First-principles data

LAK on r2SCAN geometries run on amorphous InGaZnO4 with a low mass density of 5.53 g cm⁻³, O atom (bonded to 2 In, 1 Ga and 1 Zn at 1.92 to 2.29 Å), pristine, quenched model 2 (remark: such values missed their lab check; a learned potential made the glass) finished: ¹⁷O C_Q = -1.82 MHz